Computed values

oxygen-vacancy–sulfur complex near the interface of an amorphous Al2O3 film on amorphous InGaZnO4 (2.4 Å into the amorphous InGaZnO4 from interface 1) was studied in HSE06 (remark: one site in one model; one charge is only metastable; the glass itself may hold the carrier; includes a wider rearrangement of the stack; this method missed its lab check), where its transition level above valence band of amorphous InGaZnO4 (+4/+3) equals 3.05 eV and its transition level above valence band of amorphous InGaZnO4 (+2/+1) equals 2.72 eV.

an O vacancy with added S near the interface of amorphous SiO2 on amorphous InGaZnO4 (model 2) (0.4 Å into the amorphous SiO2 from interface 1) was studied in r2SCAN (remark: one site in one model; a metastable level in HSE06; includes a wider rearrangement of the stack; the same calculation in HSE06 missed its lab check), where its transition level above valence band of amorphous InGaZnO4 (+2/+1) equals 0.41 eV and its transition level above valence band of amorphous InGaZnO4 (+1/0) equals 0.07 eV.